compound & case & functional & remark & excess stress per face along the cell's 5.06 Å edge (positive if tensile) [N/m] & excess stress per face perpendicular to the cell's 5.06 Å edge (positive if tensile) [N/m] & magnitude of the shear excess stress per face along the cell's 5.06 Å edge [N/m] \\
\hline
a free-standing (001) film of 6 cation layers cut from tetragonal (P42/nmc) Hf0.5Zr0.5O2 & indexed on a 3.6 × 3.6 × 5.2 Å cell, Hf and Zr in alternate planes, with 1 × (3 O replaced by 2 N) on each face per 26 Å² cell & r2SCAN+rVV10 & not checked against measurements; the film left that phase as it relaxed, and what it became depends on the search & -1.19 & -1.07 & 4.60 \\
substrate-free ZrO$_{2}$ film with a thickness of 6 cation layers, cut parallel to the (001) plane of the polar Pca21 crystal & [001] polar axis, two-sided NH$_{3}$ adsorption, 1 per side per 27 Å² cell, sides defined by the as-cut polarization & r2SCAN+rVV10 & not checked against measurements; the film left that phase as it relaxed, and what it became depends on the search & -7.15 & -5.80 & 0.26 \\